Computed values

r²SCAN gives a (0001) slab of hexagonal CrSi$_2$ (space group P6$_2$22) (C40 structure, Cr atom 0.15 Å beneath the top atom of a 18.9 Å slab, relaxed with 1×1 periodicity, cut through a 2.10 Å interplanar gap, Cr and Si exposed on each face) an outward displacement from the bulk site of -0.07 Å, a lateral displacement from the bulk site of 0.00 Å, a Bader charge of 0.46 e, a shortest Cr-Si distance of 2.401 Å and an atomic magnetic moment of 1.83 μB.

PBEsol predicts that the [001] step on the (110) surface of cubic Ir (space group Fm-3m) (vicinal (210), 4.1 Å terraces, step height 1 ML, no reconstruction, Ir site with CN = 6 for r$_{cut}$ = 3.25 Å) has an outward displacement from the bulk site (normal to the vicinal surface) of -0.18 Å, a mean change in its bond lengths from the bulk of -3.1 % and a centre of its occupied d states (relative to the Fermi level) of -2.68 eV.

r2SCAN+rVV10 gives a (11-20) slab of hexagonal C (space group P6$_3$/mmc) (graphitic structure, 16.0 Å slab, relaxed in the 1×1 cell, cut between atomic planes 1.23 Å apart, for the C atom 2.10 Å below the outermost atom) (remark: may depend on the slab's thickness; the clean faces are a reconstruction, which may need heat to form) an outward displacement from the bulk site of -0.01 Å, a lateral displacement from the bulk site of 0.24 Å, a Bader charge of 0.03 e and a shortest C-C distance of 1.403 Å.

r²SCAN gives a (111) slab of cubic BAs (space group F-43m) (relaxed 1×1 slab with B and As terminations, thickness 19.3 Å, interlayer spacing at the cut 2.07 Å, B-terminated side, As at a depth of 0.42 Å from the outermost atom) (remark: may depend on the slab's thickness) an outward displacement from the bulk site of 0.05 Å, a lateral displacement from the bulk site of 0.00 Å, a Bader charge of -0.25 e, a shortest As-B distance of 1.999 Å and an atomic magnetic moment of 0.04 μB.

PBEsol predicts that an A-step kink (close-packed edge, square microfacet) on (111) terraces of cubic Al (space group Fm-3m) (for the aluminum atom having 6 neighbors in a 3.41 Å radius, on the unreconstructed high-index (659) face with one kink every 9.9 Å and 9.4 Å wide terraces) has an outward displacement from the bulk site (normal to the vicinal surface) of -0.12 Å and a mean change in its bond lengths from the bulk of -2.6 %.

r²SCAN gives a (100) slab of orthorhombic TiSi$_2$ (space group Cmcm) (C49 structure, axes a < c < b, 15.9 Å slab, relaxed in the 1×1 cell, a cut that shares one atomic plane's atoms between the two sides, with 1 Ti and 1 Si per cell outermost on one side and 1 Ti and 3 Si per cell on the other, on the side cut with 1 Ti and 3 Si per cell outermost, for the outermost Si atom) (remark: r2SCAN probably overstates the clean faces' magnetism) an outward displacement from the bulk site of 1.01 Å, a lateral displacement from the bulk site of 2.19 Å, a Bader charge of -0.03 e, a shortest Si-Si distance of 2.312 Å and an atomic magnetic moment of 0.00 μB.

PBEsol predicts that a step-edge kink (close-packed B step with triangular microfacets) on the (111) facet of cubic Rh (space group Fm-3m) (for the rhodium atom having 8 neighbors in a 3.20 Å radius, on the unreconstructed high-index (17 19 9) face with one kink every 12.0 Å and 7.7 Å wide terraces) has an outward displacement from the bulk site (normal to the vicinal surface) of -0.09 Å, a mean change in its bond lengths from the bulk of -1.3 % and a centre of its occupied d states (relative to the Fermi level) of -2.48 eV.

PBEsol predicts that the step along [010] on the (100) surface of W (space group Im-3m) (unreconstructed, one layer high, from the vicinal (901) surface with terraces 14.2 Å wide, for the W atom with 8 neighbours within 3.28 Å) has an outward displacement from the bulk site (normal to the vicinal surface) of -0.20 Å, a mean change in its bond lengths from the bulk of -3.0 % and a centre of its occupied d states (relative to the Fermi level) of -2.17 eV.